{"formula": "a-InGaZnO4 (cooling rate 270 K/ps)", "case": "mean spectrum of 8 random O atoms, quenched structure 2, no defects, broadening of 1 eV, energy axis shifted so the ZnO peak matches experiment", "xc": "r2SCAN with half a core hole", "remark": "such values missed their lab check; a learned potential made the glass", "O K-edge XANES onset energy at σ = 0.25 Mb [eV]": 531.67, "centroid energy of the O K-edge absorption spectrum between 528 and 548 eV [eV]": 538.83, "E_peak (O K-edge XAS, peak 1 of 2) [eV]": 535.3, "absorption peak position E_peak at the O K edge (peak 2 of 2) [eV]": 538.1}
{"formula": "Ru(0001) with 1 ML of H in fcc sites", "case": "Si atom (in C6H19N2Si, which has no bond to the surface; bonded to 2 N and 2 C) of reacted SiMe2(NMe2)2 (turned into C6H19N2Si (with H from the slab, with no bond to the surface)), 0.99 nm⁻² coverage", "xc": "PBEsol ΔSCF on r2SCAN+rVV10 geometries", "remark": "not checked against measurements; other products may be lower; the hole is probably overscreened in this small cell; a charge-transfer final state, so the main line may lie higher", "core-level Si 2p3/2 binding-energy shift (relative to Si bonded to 2 N and 2 C in gaseous SiMe2(NMe2)2, after adding the adsorbate-free surface's work function) [eV]": 1.94}
{"formula": "A-lanthanum oxide", "case": "substitutional C on the O site (C_O), Wyckoff 1a site, coordinated by 6 La and 6 O, mean neighbour distance 2.94 Å", "xc": "HSE06", "remark": "a further charge may be stable", "max. stable charge state q [e]": 6, "minimum stable charge q_min [e]": -2}
{"formula": "PtAl", "sg": "P213", "case": "interstitial C", "xc": "PBEsol + defect scattering theory", "remark": "not checked against measurements; only the initial slope, as a whole at.% may add far less; may not be converged with the cell's size", "residual resistivity per atomic percent in the dilute limit [μΩ cm per at.%]": 144}
{"formula": "baddeleyite (zirconia)", "case": "interstitial C (C_i)", "xc": "r2SCAN with HSE06 band edges", "remark": "a lower state may be missing; an unsure finite-size correction; the host's gap may be too narrow", "ε(2+/4+) − Ev [eV]": 2.24, "Ec − ε(2+/4+) [eV]": 2.97}
{"formula": "pristine MgO(100)", "case": "surface Mg atom (bonded to 5 O, and to Cl of the adsorbate; 0.1 Å above the adsorbate-free surface's top heavy atom; one of 2 alike) beside intact adsorbed SiH2Cl2, 0.71 nm⁻² coverage", "xc": "r2SCAN on r2SCAN+rVV10 geometries", "remark": "a bond of the surface opens", "initial-state Bader charge of Mg (no core hole) [e]": 1.68, "Bader charge of Mg with the core hole (hole charge included) [e]": 2.27}
{"formula": "stack of orthorhombic Hf0.5Zr0.5O2 between TiN(111) electrodes", "case": "interface (1)", "xc": "r2SCAN", "remark": "one small model of the interface", "areal density of electrode–oxide Ti-O bonds [per nm²]": 22.6, "avg. Ti-O bond length, electrode-to-dielectric bonds [Å]": 2.17, "areal density of electrode–oxide Ti-Zr bonds [per nm²]": 5.0, "avg. Ti-Zr bond length, electrode-to-dielectric bonds [Å]": 3.30}
{"formula": "dimolybdenum nitride (Mo2N)", "sg": "I41/amd, No. 141", "case": "gold impurity atoms dissolved, Δμi ≤ 0 and vacancy E_f ≥ 0 as the only bounds on the rich limits, no limits from other compounds", "xc": "optB86b-vdW on r2SCAN geometries", "remark": "the same calculation in r2SCAN missed its lab check; the host's order may not be its lowest; the perfect host can distort, which makes this less sure; may not be converged with the cell's size; this route is in doubt", "Mo-rich equilibrium activation enthalpy of diffusion via V_Mo, with its most stable site as the zero of energy [eV]": 2.71, "activation energy for Mo-vacancy-mediated diffusion at equilibrium under N-rich conditions, referenced to the most stable site [eV]": 2.46}
{"formula": "amorphous 3:1:2 indium-gallium-zinc oxide", "case": "O atom (bonded to 1 In, 1 Ga and 2 Zn; 3.45 Å from the defect) at interstitial H (charge -1; as a hydroxyl; nearest metals Zn at 2.4 Å, Zn at 2.4 Å, Zn at 2.6 Å, In at 2.6 Å and In at 2.7 Å)", "xc": "HSE06 on r2SCAN geometries", "remark": "such values missed their lab check; a learned potential made the glass; it may ionize in a larger cell; metals trap two of the electrons, and in HSE06 such forms are almost never as stable as charge +1", "¹⁷O C_Q [MHz]": 2.20}
{"formula": "bare Pt(111) surface", "case": "bis(ethylbenzene)molybdenum adsorbed, cell footprint 1.07 nm²", "xc": "r2SCAN+rVV10", "remark": "crowded by its periodic images; the adsorbed molecule has a nearly broken bond", "shortest adsorbate–surface Mo–Pt distance (Mo of the adsorbate, Pt of the surface) [Å]": 2.60, "shortest adsorbate–surface C–Pt distance (C of the adsorbate, Pt of the surface) [Å]": 2.08, "maximum Mo-C bond elongation upon adsorption [%]": 57, "net Bader charge of the adsorbed molecule [e]": 0.67}
{"formula": "nitrogen-containing SiO2 on the ±(0001) surfaces of 4H-SiC", "case": "C atom (bonded to 1 H at 1.10 Å and 3 Si at 1.92 to 2.15 Å; 2.2 Å from the defect's centre; 0.9 Å into the amorphous SiO2 from the interface at the Si face (0001) of 4H-SiC) at an O vacancy (charge +2; 2.0 Å into the amorphous SiO2 from the interface at the Si face (0001) of 4H-SiC) in a stack", "xc": "PBEsol ΔSCF on HSE06 geometries", "remark": "atoms' shifts narrowly missed their lab check; one small model of the interface; atoms move off their sites; includes this model's interface dipole", "ΔEB(C 1s) relative to the mean EB inside the 4H-SiC without the defect [eV]": 1.24, "C 1s initial-state shift with respect to the average binding energy in the interior of the 4H-SiC without the defect [eV]": 1.36, "final-state (FS) part of the carbon 1s photoemission line shift from the interior average of the 4H-SiC in the absence of the defect [eV]": -0.12}
{"formula": "a parallel bilayer of H-MoTe2 midway between AbA BcB and AbA CaC stacking", "case": "sites lettered from the bottom, anions in capitals", "xc": "HSE06-D3(BJ) on r2SCAN+rVV10 geometries", "remark": "not checked against measurements; sensitive to the layer spacing, which this method didn't relax", "stacking energy relative to AbA BcB [meV per unit cell]": 41.66}